Crystal & Symmetry & System & Functional & Remark & Result \\
\hline
TaCo2Te3 & P21/m & - & SOGGA & - & density of states within about 0.4 eV of the Fermi level 0.772 states/eV per atom; spin polarisation near the Fermi level -35.28 %; largest spin moment on one atom 1.257 μB \\
Sc$_{6}$GeTe$_{5}$ (010) & C2/m & 18.3 Å film & DFT (r2SCAN) & - & surface energy 0.64 J/m2 \\
CaNiSb$_{2}$ (100) & P4/nmm & 6.5 Å film & DFT (r2SCAN) & - & mean distance to the nearest neighbour 2.775 Å; distance between the film's outermost nuclei 4.777 Å; shortest distance between two atoms 2.452 Å \\
NbRh$_{4}$Al$_{5}$ (110) & P4/mmm & 4.2 Å film & DFT (PBEsol) & doubtful: the k-mesh, or the interpolation on it, may be too coarse & work function 4.67 eV \\
RbKCd$_{2}$As$_{2}$ (11$\bar{2}$0) & P$\bar{3}$m1 & 6.8 Å film & r²SCAN+SOC & doubtful: it includes the strain energy of another functional's geometry & surface energy 0.49 J/m2 \\
HfPd5Al & P4/mmm & - & SCAN & doubtful: it includes the strain energy of another functional's geometry & energy of formation -0.89 eV/atom \\
TiV$_{2}$Mo (110) & Fm$\bar{3}$m & 8.6 Å film & PET-MAD-S 1.6 (machine-learned potential) & - & surface energy 2.58 J/m2 \\
Pb$_{3}$SnSe$_{4}$ & I4/mmm & neutral Li interstitial defect ($\mathrm{Li_{i}}$), 32-atom cell & DFT (r2SCAN) & - & calculated gap between filled and empty levels 0.000 eV \\
Co$_{2}$NiCu (11$\bar{2}$0) & R3m & 7.4 Å film & DFT (PBEsol) & - & work function 4.47 eV \\
Cs$_{3}$BP$_{2}$ & C2/c & P-site Sn ($\mathrm{Sn_{P}}$), 1 in 8 & DFT (r2SCAN) & - & lattice constant a 10.10 Å; lattice constant b 9.786 Å; lattice constant c 10.07 Å; mean distance from the doped site to its nearest neighbour 2.162 Å; change in volume per atom 4.145 % \\
KAl2NbO6 & C2/c & (001) surface, 8.5 Å film & hybrid DFT (HSE06) & - & calculated smallest direct gap 4.305 eV \\
CaScCu2Ge2 & P-3m1 & neutral Sc vacancy, 24-atom cell & WC & - & density of states within about 0.4 eV of the Fermi level 0.368 states/eV per atom \\